First-principles data

## trigonal NbSi2C3 (space group #156), Y_Nb defect, 25% Y doping
TPSS results
near-Fermi-level density of states (DOS, window half-width ≈ 0.4 eV): 0.261 states/eV per atom

## monoclinic hafnium zirconium titanium silicide HfZrTi2Si8 (space group #5)
DFT (r2SCAN) results
near-Fermi-level density of states (DOS, window half-width ≈ 0.4 eV): 0.247 states/eV per atom

## cubic Ti (titanium) (space group #225), Hf_Ti defect, sublattice concentration 1/27
optB86b-vdW results
near-Fermi-level density of states (DOS, window half-width ≈ 0.4 eV): 1.634 states/eV per atom

## orthorhombic InSb (indium(III) antimonide) (space group #63), v_Sb× defect (next to 6 In), 24 atoms/cell
DFT (PBE) results
near-Fermi-level density of states (DOS, window half-width ≈ 0.4 eV): 0.443 states/eV per atom

## melonite (nickel ditelluride), Pb_Ni defect, sublattice concentration 1/9
LAK results
near-Fermi-level density of states (DOS, window half-width ≈ 0.4 eV): 0.523 states/eV per atom

## Ta3Nb3C2N4 (space group Cm), Si substituting for C (next to 4 Nb and 2 Ta), 25% Si
DFT (PBEsol) results
near-Fermi-level density of states (DOS, window half-width ≈ 0.4 eV): 0.369 states/eV per atom

## cubic trivanadium silicide, Va_Si× defect, 32 atoms/cell
AM05 results
near-Fermi-level density of states (DOS, window half-width ≈ 0.4 eV): 1.265 states/eV per atom

## rhombohedral zirconium niobium carbide ZrNb3C4 (space group #166), P_C defect (next to 3 Nb and 3 Zr), 6.25% P doping
DFT (PBEsol) results
near-Fermi-level density of states (DOS, window half-width ≈ 0.4 eV): 0.314 states/eV per atom

## orthorhombic zirconium titanium nitride ZrTi2N3 (space group #71)
DFT (PBEsol) results
near-Fermi-level density of states (DOS, window half-width ≈ 0.4 eV): 0.411 states/eV per atom
arithmetic mean of the Voigt and Reuss shear moduli: 174.2 GPa
Young's modulus (Voigt–Reuss–Hill average): 432.5 GPa
Poisson's ratio from the Hill-averaged bulk and shear moduli: 0.242

## monoclinic tantalum tin sulfide TaSnS4 (space group #10)
DFT (r2SCAN) results
near-Fermi-level density of states (DOS, window half-width ≈ 0.4 eV): 0.306 states/eV per atom

## TaMoS4 (space group P-6m2), W substituting for Mo, 1 in 4
vdW-DF-cx results
near-Fermi-level density of states (DOS, window half-width ≈ 0.4 eV): 0.334 states/eV per atom

## orthorhombic platinum palladium silicide PtPdSi2 (space group #31), v_Si× defect (site 2 of 2), 32-atom supercell, +1.6% in-plane biaxial strain, (001)-oriented in the ordered crystal's frame
DFT-LDA results
near-Fermi-level density of states (DOS, window half-width ≈ 0.4 eV): 0.240 states/eV per atom

## rhombohedral intermetallic HgIn (space group #166), Sn_In defect, +2.4% biaxial strain in the (0001) plane, 1/16 doping
r2SCAN+D3(BJ) results
near-Fermi-level density of states (DOS, window half-width ≈ 0.4 eV): 0.414 states/eV per atom

## monoclinic intermetallic PtSn4 (space group #15)
DFT (r2SCAN) results
near-Fermi-level density of states (DOS, window half-width ≈ 0.4 eV): 0.325 states/eV per atom

## monoclinic ordered Hf0.6Zr0.4N (space group #12)
DFT (PBE) results
near-Fermi-level density of states (DOS, window half-width ≈ 0.4 eV): 0.321 states/eV per atom

## Ir4SiGe3 (space group R3), neutral Ge-on-Si antisite, 32-atom cell
DFT (r2SCAN) results
near-Fermi-level density of states (DOS, window half-width ≈ 0.4 eV): 0.181 states/eV per atom

## hexagonal intermetallic Cu3Sn (space group #194), Zn_Sn defect, sublattice concentration 1/6
PW91 results
near-Fermi-level density of states (DOS, window half-width ≈ 0.4 eV): 0.282 states/eV per atom

## tetragonal intermetallic Cu3Al (space group #123), v_Al× defect, 32 atoms/cell
PBE+D3(BJ) results
near-Fermi-level density of states (DOS, window half-width ≈ 0.4 eV): 0.298 states/eV per atom

## trigonal GaAl5N3As3 (space group #156), Al_As× defect (next to 1 Al and 3 Ga), 48 atoms/cell
DFT (r2SCAN) results
near-Fermi-level density of states (DOS, window half-width ≈ 0.4 eV): 0.069 states/eV per atom

## Sn7Ge (space group P-43m), Ga substituting for Ge, 1 in 4
DFT (PBE) results
remark: doubtful
near-Fermi-level density of states (DOS, window half-width ≈ 0.4 eV): 0.150 states/eV per atom

## TiMoC2 (space group R-3m), neutral C vacancy, 28-atom cell
DFT (r2SCAN) results
near-Fermi-level density of states (DOS, window half-width ≈ 0.4 eV): 0.356 states/eV per atom

## orthorhombic manganese iron cobalt phosphide MnFeCo2P2 (space group #31)
DFT (PBEsol) results
near-Fermi-level density of states (DOS, window half-width ≈ 0.4 eV): 0.632 states/eV per atom
spin polarization ratio near the Fermi energy: -38.52 %
largest single-site spin moment (m_max): 2.570 μ_B
ΔE_mix vs. Pnma MnCoP and Pnma FeCoP: 3.022 meV/atom

## hexagonal magnesium silver antimonide Mg14AgSb (space group #187)
DFT-LDA results
near-Fermi-level density of states (DOS, window half-width ≈ 0.4 eV): 0.378 states/eV per atom

## L12 lanthanum tristannide (space group #221), v_La× defect, 32 atoms/cell
DFT (PBEsol) results
near-Fermi-level density of states (DOS, window half-width ≈ 0.4 eV): 0.512 states/eV per atom